Calculated properties

| compound | space group | system | method | result |
|---|---|---|---|---|
| (102) Be1 Te4 Zn3 surface | I-42m, No. 121 | - | r²SCAN+rVV10 | E_surf 0.47 J/m² |
| (101) Fe5 Ti1 surface | Cmmm, No. 65 | - | r2SCAN | WF 3.74 eV |
| In1 Pd7 | Fm-3m, No. 225 | - | r2SCAN | formation energy from the elements -0.25 eV/atom |
| (111) B6 Lu2 Ni21 surface | Fm-3m, No. 225 | spin-restricted | RPBE | E_surf 1.78 J/m² |
| CuAu-type MgIn | - | - | r2SCAN | formation energy from the elements -0.14 eV/atom |
| MnFePd5Cd | P4/mmm | - | r2SCAN | compression modulus 157 GPa |
| Hf1 O3 Sr1 | Pnma, No. 62 | neutral vacancy on the Hf sublattice, Hf-rich limit | r2SCAN | defect formation energy 16.72 eV |
| Co1 Ga6 Ge2 | P-62m, No. 189 | - | r²SCAN, harmonic | r2SCAN-calculated lowest optical vibrational frequency at Γ (minus sign for imaginary modes) 16 cm⁻¹; maximum Γ-point phonon frequency ω_max (r²SCAN, no non-analytic term correction) 239 cm⁻¹; softest cell-doubling zone-boundary phonon in r2SCAN (imaginary frequencies given as negative) -14 cm⁻¹; largest imaginary phonon frequency (r2SCAN, given as negative, 0 if none) -14 cm⁻¹; phonon cutoff frequency from r2SCAN 248 cm⁻¹ |